{"formula": "4H-SiC", "sg": "P63mc", "case": "Al on Si's site next to a vacancy of C, on the hexagonal site of Si and the quasi-cubic site of C, net spin 0 μB at charge -1 and 1 μB at charge -2, in a metastable form at charge -1", "xc": "DFT (r2SCAN)", "remark": "the spin is unsure; a lower electronic state was found; such values missed their lab check", "emission FWHM at 0 K for hole capture in charge state -2 [eV]": 0.36}
{"formula": "β-gallium(III) oxide", "case": "S incorporated on the O sublattice adjacent to a vacant Ga site, Ga site: 4-fold O coordination, mean distance 1.84 Å, O site: 3-fold Ga coordination, mean distance 1.87 Å, net moment 0 μB (q = +3) and 1 μB (q = +2)", "xc": "HISS", "remark": "it has rearranged away from the named sites; the same atoms are lower as another defect; one charge is never the lowest (negative U); the host also self-traps holes; such values missed their lab check", "emission FWHM at 0 K for hole capture in charge state +2 [eV]": 0.54}